Simulation summary

compound & system & method & remark & zero-point correction to the adsorption energy before reaction [eV] \\
\hline
Si(111) capped by a monolayer of Cl, one on each topmost Si & etch step (*Si)2SiCl2 + Cl(g) → (*Si)SiCl3 + *Si• (Cl• breaking the Si-Si back bond; once the site has reacted with 1 Cl2), cell area 1.15 nm² & r2SCAN+rVV10 & an adsorbed atom starts beneath the surface; includes the strain of a crowded layer; without the halogen atom's spin-orbit coupling & 0.01 \\